DFT results

In experiments on LiYF4 (I41/a), the refractive index is 1.46 (tetragonal, single crystal, average index). Within HSE06, on the structure from r²SCAN+rVV10, of the electrons alone, at long wavelengths, scheelite YLF is found to have a HSE06 refractive index of 1.477 and an optical birefringence from the HSE06 hybrid functional of 0.027.
Within r²SCAN+rVV10, BiThN (space group P4/nmm) is found to have a width of the hyperbolic energy window of 1.64 eV, a chroma of 12, a lightness L* of 74, an a* of 3, a CIE b* of 11 and a minimum principal-axis plasma energy ħω_p,min of 1.20 eV.